{"formula": "Pt(111)/w-AlN(0001)/Pt(111) capacitor in short circuit", "case": "8 cation planes thick, fcc Pt strained to fit the film, abrupt single-domain model, with 1/3 N removed and 1/3 O added for each outermost cation at its top interface, polarized toward the top interface, at the interface that the polarization points toward", "xc": "r2SCAN+rVV10", "remark": "not checked against measurements; an electrode reconstructed", "Al(film)–Pt(electrode) contacts per unit interface area [per nm²]": 28.0, "shortest Al(film)–Pt(electrode) distance [Å]": 2.40, "average Al–Pt contact length (Al in the film, Pt in the electrode) [Å]": 2.62}